First-principles data

NaGaGeS4 [I-4]; r2SCAN+rVV10; E_form: -0.83 eV/atom
BiZrO4 [P-1], (01-1) surface; r2SCAN+rVV10 (remark: about 0.4 eV less on a face of like energy); EA (semi-local DFT): 4.83 eV; VBM depth below vacuum (semi-local functional): 6.15 eV
PdGeSb [Pbca], (001) surface; r2SCAN (remark: on (001), S next to Ge and Pd, H to Pd); r²SCAN co-adsorption energy of adjacent H2S fragments: -0.70 eV
DyIr2Si2 [I4/mmm]; r2SCAN; elongation of the Wulff shape: 1; flatness of the minimum-surface-energy crystal shape: 1.275; surface area fraction of the dominant form on the equilibrium crystal shape: 38 %; area-weighted mean surface energy from the Wulff construction: 1.97 J/m²; formation energy of a 5-nanometer particle: -0.932 eV/atom; sphericity (Wulff construction): 0.95
Fe7Ga [I4/mmm]; r2SCAN; modulus of rigidity (G): 60 GPa; modulus of elasticity: 160 GPa
Ti4N3 [C2/m], neutral N vacancy; r2SCAN; M_tot(with vacancy) − M_tot(pristine): 0.00 μB
La3In5O12 [Ia-3d], (211) surface; r2SCAN (remark: may be polar); specific surface energy: 1.33 J/m²
Ti3Sn7O20 [Cmmm], (010) surface; r2SCAN; specific surface energy: 1.04 J/m²